Calculated properties

Q: What does PBEsol give for SrZnO2 (Cmcm)?
A: The enthalpy of formation is -2.2 eV/atom.

Task: estimate the LDA result for Li2GeF6 (P-31m) (remark: doubtful: it includes the strain energy of another functional's geometry).
Answer: enthalpy of formation -3.0 eV/atom

Task: estimate the PET-MAD-S 1.6 (machine-learned potential) result for HfZrTi2Si2 (hafnium zirconium titanium silicide) (#8).
Answer: enthalpy of formation -0.7 eV/atom

Task: estimate the r²SCAN+SOC result for Ca2PdSn (P4/mmm).
Answer: enthalpy of formation -0.7 eV/atom

Task: estimate the vdW-DF3-opt2 result for In2Ga5P3As4 (R3m) (remark: doubtful: it includes the strain energy of another functional's geometry).
Answer: enthalpy of formation -0.3 eV/atom

Task: estimate the PBEsol result for SrCaTe2 (strontium calcium telluride) (#166).
Answer: enthalpy of formation -1.7 eV/atom

Task: estimate the optB88-vdW result for Ca2SeH2 (P-3m1).
Answer: enthalpy of formation -1.3 eV/atom

Task: estimate the RPA@r²SCAN result for TiTaW4 (Cmmm).
Answer: enthalpy of formation -0.1 eV/atom